First-principles data

single H substituting for one O in amorphous In–Ga oxide of composition In:Ga = 1:1, averaged over sites, Fermi level at E_C, chemical potentials from ½O2 and ½H2 / HSE (remark: a learned potential made the glass; not checked against measurements) / formation energy (charge +1): 3.24 eV
CH3CH2C on the silicon-terminated PtSi(011) surface, Miller index referred to axes b < a < c / optB88-vdW//rev-vdW-DF2 (remark: the same calculation in rev-vdW-DF2 missed its lab check; the surface itself rearranges) / formation energy (against CH4(g) and H2(g)): 2.94 eV